## the reaction Ru(dmpd)* + O* → Ru(CH3C(CH2)CC(CH2)CH3)* + OH* on Ru(10-11), dmpd: 2,4-dimethylpentadienyl
harmonic transition-state theory on rev-vdW-DF2 results
remark: this method missed its lab check on barriers
log10 of the forward rate coefficient in s⁻¹ per surface site at 200 °C, for unit coverages of the reactants: -2.3
log10 of the forward rate coefficient in s⁻¹ per surface site at 300 °C, for unit coverages of the reactants: 0.5
log10 of the forward rate coefficient in s⁻¹ per surface site at 400 °C, for unit coverages of the reactants: 2.5
log10 of the reverse rate constant in s⁻¹ at 300 °C, per site at unit coverages: 2.8

## loss of one I atom from adsorbed SiHI to the Mo(321) surface, leaving SiH* and I*
harmonic transition-state theory on r²SCAN+rVV10//rev-vdW-DF2 results
remark: the same calculation in rev-vdW-DF2 missed its lab check on barriers; the saddle is mainly another motion than the bond's breaking
log10 of the forward rate constant in s⁻¹ at 200 °C: 10.6
log10 of the forward rate constant in s⁻¹ at 300 °C: 10.9
log10 of the forward rate constant in s⁻¹ at 400 °C: 11.1
log10 of the reverse rate constant in s⁻¹ at 300 °C, per site at unit coverages: -8.5